crystal  case  theory  shortest bond from adsorbate O to surface Mo [angstrom]
acetic acid adsorbed on Mo(110), with half a layer of O in threefold hollows (2×1)  coverage 0.89 per nm², intact  vdW-DF2  2.28